Calculated properties

With DFT (PBEsol), we obtain for a neutral Ru monovacancy in HfRu (No. 65) (in-plane strain: -2% biaxial, plane: (110), cell size: 32 atoms, μ_Ru at the Ru-rich limit) a defect formation energy of 2.3 eV.

With DFT (PBE), we obtain for a neutral Si vacancy in RuPtGeSi (P21) (32-atom cell, from the pure elements) a defect formation energy of 1.1 eV.

Calculations on a neutral Zn vacancy in SnZnSeTe (R3m) (28-atom cell, from the pure elements) with DFT-LDA (remark: doubtful: it includes the strain energy of another functional's geometry) yield a defect formation energy of 1.1 eV.

With r2SCAN meta-GGA, we obtain for a neutral O vacancy (next to 1 Sc, 1 Ta and 1 Y) in YScTa2O8 (P2) (24-atom cell, from the pure elements) a defect formation energy of 7.2 eV.

Calculations on a neutral Te monovacancy in Cd$_4$Te$_3$Se (No. 160) (-3% biaxial (111) strain, 32-atom supercell, elemental reference states) with PW91 (remark: doubtful: it includes the strain energy of another functional's geometry) yield a defect formation energy of 0.7 eV.

With r2SCAN meta-GGA, we obtain for neutral Bi on the Na site in NaBiH$_6$ (No. 148) (-1.5% biaxial (0001) strain, 32-atom supercell, elemental reference states) (remark: doubtful: it includes the strain energy of another functional's geometry) a defect formation energy of 1.0 eV.

With PBE+D3(BJ), we obtain for a neutral In monovacancy (site 1 of 3) in InGaN$_2$ (No. 156) (36 atoms per supercell, pure elements as reference) (remark: doubtful: it includes the strain energy of another functional's geometry) a defect formation energy of 5.7 eV.

With PET-OMat-S (machine-learned potential), we obtain for a neutral N monovacancy (next to 3 Cr) in HfNbCrN$_3$ (No. 156) (24 atoms per supercell, pure elements as reference) a defect formation energy of 1.2 eV.

With rVV10, we obtain for a neutral Hf monovacancy in HfPtSe$_2$Te$_2$ (No. 156) (24 atoms per supercell, pure elements as reference) a defect formation energy of 4.0 eV.

Calculations on a neutral Mo monovacancy in TaW$_2$MoN$_4$ (No. 156) (32 atoms per supercell, pure elements as reference) with DFT (PBEsol) yield a defect formation energy of 1.4 eV.

With DFT (PBE), we obtain for a neutral monovacancy in Te-I (27 atoms per supercell, pure elements as reference) (remark: doubtful) a defect formation energy of 1.0 eV. Experimentally, Te (P3121) has a vacancy formation energy of 0.8 eV (single crystal, approximate, from quenched-in acceptor concentration attributed to vacancies, quenching).

With vdW-DF-cx, we obtain for a neutral C monovacancy (next to 4 Si) in HfSi$_4$C$_5$ (No. 82) (40 atoms per supercell, pure elements as reference) (remark: doubtful: it includes the strain energy of another functional's geometry) a defect formation energy of 3.6 eV.

With MACE-MPA-0 (machine-learned potential), we obtain for a neutral Ge monovacancy (8-fold site) in ZrSi2-type HfGe$_2$ (30-site supercell, μ_Ge at the Ge-rich limit) a defect formation energy of 1.1 eV.

Calculations on a neutral O monovacancy (2-fold site) in HfSnGe$_2$O$_8$ (No. 82) (24 atoms per supercell, pure elements as reference) with DFT (PBE) yield a defect formation energy of 3.7 eV.

Calculations on a neutral Li interstitial defect in BiTeCl (No. 186) (-1% biaxial strain in the (0001) plane of the ordered structure, 24-atom supercell, referenced to the pure elements) with r2SCAN+rVV10 (remark: doubtful: it includes the strain energy of another functional's geometry) yield a defect formation energy of -0.9 eV.

Calculations on a neutral Ga monovacancy in alpha-Ga$_2$O$_3$ (No. 167) (40-site supercell, μ_Ga at the Ga-rich limit) with MACE-MPA-0+D3(BJ) (machine-learned potential) yield a defect formation energy of 9.5 eV.

With MACE-MPA-0 (machine-learned potential), we obtain for a neutral As monovacancy (site 2 of 6) in Ga$_7$AlAs$_8$ (No. 8) (32 atoms per supercell, pure elements as reference) a defect formation energy of 2.7 eV.

Calculations on a neutral Ni monovacancy in L11 NiCu (32-site supercell, μ_Cu at the Cu-rich limit) with DFT (PBEsol) yield a defect formation energy of 1.7 eV.

With DFT (PBE), we obtain for neutral As on the In site (next to 3 As and 1 P) in InGaPAs (No. 1) (24 atoms per supercell, pure elements as reference) (remark: doubtful) a defect formation energy of 1.4 eV.

Calculations on a neutral S monovacancy (site 1 of 3) in Ti$_6$SeS$_5$ (No. 187) (36 atoms per supercell, pure elements as reference) with PET-OMat-S (machine-learned potential) yield a defect formation energy of 3.9 eV.

With r2SCAN+D3(BJ)+SOC, we obtain for a neutral S vacancy in HfSSe (P3m1) (under +1.5% of biaxial strain in the (0001) plane, 27-atom cell, from the pure elements) (remark: doubtful: it includes the strain energy of another functional's geometry) a defect formation energy of 4.6 eV.

With MACE-MPA-0 (machine-learned potential), we obtain for a neutral C interstitial in HfTiSi4 (F222) (36-atom cell, from the pure elements) a defect formation energy of 2.0 eV.

Calculations on a neutral I monovacancy in Y$_3$C$_2$I (No. 164) (24 atoms per supercell, pure elements as reference) with DFT (PBEsol) (remark: doubtful: it includes the strain energy of another functional's geometry) yield a defect formation energy of 3.2 eV.

Calculations on a neutral S monovacancy in SnS$_2$ (No. 122) (30-site supercell, μ_Sn at the Sn-rich limit) with AM05 (remark: doubtful: it includes the strain energy of another functional's geometry) yield a defect formation energy of 0.6 eV.

Calculations on a neutral N vacancy in In2CN (R-3m) (28-atom cell, from the pure elements) with PBE+D3(BJ) (remark: doubtful: it includes the strain energy of another functional's geometry) yield a defect formation energy of -0.4 eV.

Calculations on a neutral Nb vacancy (next to 3 S and 3 Se) in Nb2SSe3 (P3m1) (24-atom cell, from the pure elements) with rev-vdW-DF2 (remark: doubtful: it includes the strain energy of another functional's geometry) yield a defect formation energy of 4.6 eV.

Calculations on a neutral Si vacancy in Ge3Si3N8 (R-3m) (28-atom cell, from the pure elements) with DFT (PBEsol) yield a defect formation energy of 9.8 eV.

Calculations on a neutral O vacancy in GaSc3O6 (R-3) (40-atom cell, from the pure elements) with r2SCAN meta-GGA yield a defect formation energy of 6.1 eV.

Calculations on neutral interstitial Ga in GaAlN$_2$ (No. 156) (36 atoms per supercell, pure elements as reference) with PW91 (remark: doubtful: it includes the strain energy of another functional's geometry) yield a defect formation energy of 9.3 eV.

Calculations on a neutral H monovacancy (site 3 of 3) in Ba$_2$H$_6$CoO$_6$ (No. 14) (30 atoms per supercell, pure elements as reference) with r2SCAN meta-GGA (remark: doubtful: it includes the strain energy of another functional's geometry) yield a defect formation energy of 1.1 eV.

Calculations on neutral Te on the W site (Te_W) (next to 3 S and 3 Te) in ordered WS₀.₅Se₀.₅Te (P3m1, #156) (vs. pure elements, 24 atoms/cell) with optB88-vdW (remark: doubtful: it includes the strain energy of another functional's geometry) yield a defect formation energy of 4.3 eV.

Calculations on a neutral Al vacancy in In2AlSb3 (P3m1) (24-atom cell, from the pure elements) with r2SCAN+D4 (remark: doubtful: it includes the strain energy of another functional's geometry) yield a defect formation energy of 2.6 eV.